Computed values

According to transition-state theory on r2SCAN+rVV10 with PBEsol's prefactor, Rh/Rh(111), single adatom at a B-type step with alternating Rh and Si edge atoms (remark: this method missed its lab check on barriers; the slab's magnetism may be an artefact; the added element's arrangement is assumed; the prefactor is assumed, and may be tenfold off) has a k$_{ex}$,down per path (T = 25 °C) of 1.9e+08 s⁻¹, a k$_{ex}$,down per path (T = 100 °C) of 1.2e+09 s⁻¹, a k$_{ex}$,down per path (T = 250 °C) of 1.1e+10 s⁻¹ and a k$_{ex}$,down per path (T = 400 °C) of 3.5e+10 s⁻¹.